Calculated properties

formula; symmetry; theory; remark; formation enthalpy [eV per atom]; observed
Ta5Pt; C2/m; DFT-PBEsol; -; -0.3; -
Ba4Bi2O; I4/mmm; DFT-PBEsol; -; -1.5; -
Na2Li2SrP2; R-3m; r2SCAN+D3(BJ)-ATM; -; -0.8; -
Cs2LaBiTe4; P2/m; r2SCAN+D4; -; -1.2; -
BaCa2Bi2; P-3m1; DFT (r2SCAN); -; -1.1; -
Zn8SSe7; P3m1; DFT-PBEsol; -; -0.7; -
SrLa2Au; P4mm; DFT-PBEsol; -; -0.3; -
fergusonite LuNbO4; -; r2SCAN+D3(BJ); doubtful: it includes the strain energy of another functional's geometry; -3.5; -
TiZnB; P-3m1; MACE-MPA-0 (machine-learned potential); -; -0.6; -
YSbO4; I4_1/amd; DFT-PBEsol; -; -2.3; -
Zn2SiGePAs3; P1; DFT-PBEsol; -; -0.2; -
W4Rh; I4/m; optB88-vdW; -; 0.1; -
Ru2ZrN; Cmmm; DFT (r2SCAN); -; -0.3; -
Sn2HfGeAs4; Cm; hybrid DFT (HSE06); -; 0.0; -
YHOSe; P2_1/m; BLYP; doubtful: it includes the strain energy of another functional's geometry; -2.0; -
ordered GeS0.375Se0.125Te0.5; R-3m; DFT (r2SCAN); -; 0.0; -
LiTiRhSi; F-43m; rSCAN; -; -0.8; -
Pb4CdTe5; R-3m; PET-OMAD-S (machine-learned potential); -; -0.3; -
BaAgPO4; I-4; r2SCAN+D3(BJ); -; -2.3; -
MgAu2F8; C2/m; HSE06+D3(BJ); -; -1.7; -
Mg3Zn4S5Se2; R3m; DFT (r2SCAN); -; -1.2; -
La2Sc2Ge2N; I4/mmm; PET-MAD-S 1.6 (machine-learned potential); -; -1.4; -
SrIn2S2Se2; Cccm; DFT (r2SCAN); -; -1.3; -
HfCuGe; P6_3/mmc; PET-OMat-S (machine-learned potential); -; -0.4; -
Mg2Ge; P4/nmm; DFT (r2SCAN); -; -0.2; Mg2Ge (Fm-3m): formation enthalpy = -27.53 kcal/mol (298 K)
MgCaScIn; F-43m; rev-vdW-DF2; -; -0.3; -
Ti3Bi2; R-3m; hybrid DFT (HSE06); -; -0.2; -
NbRhAl2; P4/mmm; DFT (r2SCAN); -; -0.8; -
Li4BaSb2; R-3m; DFT-PBEsol; -; -0.8; -
Rb2LiAgThO4; Cm; DFT (LDA); doubtful: it includes the strain energy of another functional's geometry; -2.3; -
Mn2GaGe; Fm-3m; PET-OMat-S (machine-learned potential); -; 0.0; -
Ni9Fe2Sn; Immm; PET-OMat-S (machine-learned potential); -; -0.1; -